First-principles data

With r2SCAN meta-GGA, we obtain for PbPu(AsO4)2 (space group C2/m) a sizes of spin moments (with spin-orbit coupling, Pu) of 3.34 μB and a net spin moment (with spin-orbit coupling) of 3.84 μB per formula unit.
Calculations on InBiS₂ (space group P2₁/m) with r2SCAN+rVV10 yield a bulk over shear modulus of 3.00, a longitudinal sound speed of 3.35 km/s, a transverse sound speed of 1.61 km/s, a mean sound speed of 1.81 km/s, a Debye temperature of 181 K and a minimum lattice thermal conductivity of 0.41 W/(m K).